## MnNiAs6 (space group C2/m)
r²SCAN results
field gradient Vzz (Mn): 1.13 ×10²¹ V/m²
field gradient's asymmetry (Mn): 0.39
quadrupole coupling size (Mn): 9.01 MHz
highest NQR line (Mn): 2.63 MHz
field gradient Vzz (Ni): -1.65 ×10²¹ V/m²
field gradient's asymmetry (Ni): 0.25

## La5Se5S (space group C2/m)
r2SCAN+rVV10 results
mean Bader charge (La): 1.67 e
mean Bader charge (Se): -1.35 e
mean Bader charge (S): -1.59 e

## SrTaF6 (space group R-3m)
r²SCAN results
energy above hull: 143 meV/atom
cohesive energy: 5.50 eV/atom
density: 3.77 g/cm³
formation energy with spin-orbit coupling: -3.620 eV/atom

## BaSrPbBr6 (space group P-31c)
r2SCAN+rVV10 results
energy above hull: 79 meV/atom
cohesive energy: 3.73 eV/atom
density: 4.31 g/cm³
formation energy with spin-orbit coupling: -1.901 eV/atom

## KNaGa2I4 (space group P2/m)
r2SCAN+rVV10 results
electron density of states mass: 0.55 m_e
effective density of conduction states at 300 K: 1e+19 per cm³
distance to the next conduction band: 0.56 eV
hole mass: 2.0 m_e
hole density of states mass: 2.7 m_e
effective density of valence states at 300 K: 1.1e+20 per cm³

## YThOsGa (space group Amm2)
r²SCAN results
nearest neighbours (Os–Ga): 2.66 Å
nearest neighbours (Th–Os): 2.91 Å
nearest neighbours (Y–Ga): 2.98 Å

## Pd8GaAl2 (space group Immm)
r²SCAN results
volume: 14.8 Å³ per atom

## DyCoGa5 (space group P4/mmm)
r²SCAN results
electrons per atom (filled shells, Ga 4p): 2.0
band centre from the Fermi level (filled shells, Ga 4p): -3.71 eV

## BaIrPdGa2 (space group P4/nmm)
r²SCAN results
interband ε2 (3 eV): 9.9
interband ε2 (5 eV): 4.6

## YFeNiGe2 (space group I-4m2)
r²SCAN results
states at the Fermi level: 0.61 per eV per atom

## Eu(NH3)2Br2 (space group C2/m)
r2SCAN+rVV10 results
field gradient Vzz (Eu): -16.7 ×10²¹ V/m²
field gradient's asymmetry (Eu): 0.27
quadrupole coupling size (Eu): 364 MHz
highest NQR line (Eu): 108 MHz
field gradient Vzz (N): -7.11 ×10²¹ V/m²
field gradient's asymmetry (N): 0.03

## MgMnRh2 (space group P4/mmm)
r²SCAN results
bulk modulus: 148 GPa

## PuOs3B2 (space group P6/mmm)
r²SCAN results
colour CIELAB (L*): 73
colour CIELAB (a*): 5
colour CIELAB (b*): 2
colour CIELAB (C*): 5

## Fr3Rb2Br5 (space group C2/m)
HSE results
theoretical band gap: 5.17 eV

## HfFeGa (space group Amm2)
r²SCAN results
sizes of spin moments (with spin-orbit coupling, Fe): 2.37 μB
net spin moment (with spin-orbit coupling): 0.63 μB per formula unit

## Cs3ScF6 (space group P4/mnc)
r²SCAN results
mean Bader charge (Cs): 0.92 e
mean Bader charge (Sc): 2.23 e
mean Bader charge (F): -0.83 e

## MgNbNi6 (space group P4/mmm)
r²SCAN results
quadrupole coupling size (Nb): 5.20 MHz
highest NQR line (Nb): 0.866 MHz

## RbWO(P2O7) (space group P2_1/c)
r2SCAN+U results
volume: 15.0 Å³ per atom

## Ru5Pt7 (space group Cm)
r²SCAN results
states at the Fermi level: 0.88 per eV per atom

## CaHf2Zn9 (space group R-3m)
r²SCAN results
volume: 16.4 Å³ per atom

## TlBrF (space group Pm)
r2SCAN+rVV10 results
mean electron effective mass: 1.00 electron masses

## BaNiN3 (space group C2/m)
HSE results
theoretical band gap: 1.67 eV

## LaCoPd2Ga4 (space group R-3m)
r²SCAN results
net magnetic moment: 0.00 μB per atom

## Sr2AgAl3 (space group Cm)
r²SCAN results
formation energy: -0.28 eV per atom